Simulation summary

* gamma-TiAl: time-dependent r²SCAN energy of the dominant peak in the electron energy-loss spectrum from time-dependent DFT 16.8 eV
* Eu$_2$RhH$_6$ (No. 225): time-dependent r²SCAN energy of the dominant peak in the electron energy-loss spectrum from time-dependent DFT 31.4 eV
* VO$_2$(M1) (No. 14): time-dependent r²SCAN energy of the dominant peak in the electron energy-loss spectrum from time-dependent DFT 28.4 eV
* RuIrO$_4$ (No. 65): time-dependent r²SCAN energy of the dominant peak in the electron energy-loss spectrum from time-dependent DFT 32.1 eV
* Ag$_2$FeSiSe$_4$ (No. 31): time-dependent r²SCAN energy of the dominant peak in the electron energy-loss spectrum from time-dependent DFT 17.4 eV
* Si2BAs (I-42d): time-dependent LDA energy of the dominant peak in the electron energy-loss spectrum from time-dependent DFT 18.7 eV
* NbMoAl6 (P4/mmm): time-dependent r²SCAN energy of the dominant peak in the electron energy-loss spectrum from time-dependent DFT 17.8 eV
* ErAuAl$_4$Ge$_2$ (No. 166): time-dependent r²SCAN energy of the dominant peak in the electron energy-loss spectrum from time-dependent DFT 16.0 eV
* Sr$_2$SiS$_4$ (No. 11): time-dependent r²SCAN energy of the dominant peak in the electron energy-loss spectrum from time-dependent DFT 17.0 eV
* Sr2HoMoO6 (strontium holmium molybdenum oxide) (P2_1/c): time-dependent r²SCAN energy of the dominant peak in the electron energy-loss spectrum from time-dependent DFT 31.1 eV
* CaHgSn (No. 186): time-dependent r²SCAN energy of the dominant peak in the electron energy-loss spectrum from time-dependent DFT 12.9 eV
* cubic GaV$_4$Se$_8$: time-dependent r²SCAN energy of the dominant peak in the electron energy-loss spectrum from time-dependent DFT 20.4 eV